DFT results

Formula, Symmetry, Method, "Energy gain ΔE of the lowest spin order identified, collinear or noncollinear, vs. the candidate's own order [meV per magnetic atom]", Noncollinear stabilization energy with the crystal structure held fixed [meV per magnetic atom], Angle between moments on the nearest non-collinearly aligned neighbours [°], Noncollinear (NCL) energy gain ΔE vs. the lowest collinear (CL) state [meV per magnetic atom], E(lowest coplanar or collinear) − E(noncoplanar) [meV per magnetic atom], Stabilization energy of the lowest collinear or noncollinear state relative to the ferromagnet [meV per magnetic atom]
MnFe2O4 (Mn ferrite), I-42d, r2SCAN+U, 10.6, 12.7, 145, 10.6, 0.0, 268